Computed values

bilayer SnO | r²SCAN+rVV10 (remark: this method failed a lab check: normal stiffness) | normal stiffness 84.5 GPa/nm